{"compound": "CrB-type scandium monosilicide", "system": "Ir-for-Si substitution, site fraction 1/14", "method": "HISS", "density of states N(E) averaged over approximately E_F ± 0.4 eV [states/eV per atom]": 0.418}